Computed values

crystal; system; method; remark; result
MoO2Cl2 on a Ge(100)-(2×1) slab whose dimers each hold one SH and one H, with all SH on the same side of the row; intact molecule, surface coverage 0.78 nm^-2; rev-vdW-DF2//r²SCAN+rVV10; not checked against measurements; energy of adsorption, negative when adsorption is favorable -0.54 eV
gaseous MoH(NH2)2Cp(CO)2; -; ωB97X-D3(BJ); -; net dipole moment 1.64 D
gaseous HfCpH2; name: (cyclopentadienyl)dihydridohafnium; binary-encounter-Bethe (BEB) theory on G0W0 levels//ωB97X-D3(BJ); not checked against measurements; "total cross section for ionization by electron impact at 8 eV 0.303 Å²; total cross section for ionization by electron impact at 10 eV 0.830 Å²; total cross section for ionization by electron impact at 12 eV 2.36 Å²; total cross section for ionization by electron impact at 15 eV 4.76 Å²; total cross section for ionization by electron impact at 20 eV 8.75 Å²; total cross section for ionization by electron impact at 30 eV 14.0 Å²"
amorphous In-Ga-Zn oxide (In:Ga:Zn = 3:1:1); "interstitial H (charge 0; as H on metal; nearest metals Zn at 1.7 Å, In at 1.9 Å, In at 3.4 Å, In at 3.5 Å and Zn at 3.6 Å)"; HSE06; "not checked against measurements; a learned potential made the glass; the structure isn't a minimum in HSE06"; energy relative to the average of the two neighboring charge states, positive if this configuration is never stable, with only the hydride counted at -1 2.53 eV